First-principles data

1. (101)-oriented Ti2Ge surface (I4/mcm), 7.8 Å slab: r²SCAN surface energy σ 1.96 J m⁻²